{"formula": "TaN", "sg": "P-62m", "case": "Ge_i diffusion", "xc": "PBEsol on r²SCAN geometries", "remark": "not checked against measurements; may not be converged with the cell's size", "solution energy at the highest saddle (against bulk Ge) [eV]": 11.32}
{"formula": "W", "sg": "Pm-3n", "case": "Fe migration by the interstitial mechanism", "xc": "r²SCAN", "remark": "not checked against measurements", "solution energy at the highest saddle (against bulk Fe) [eV]": 6.09}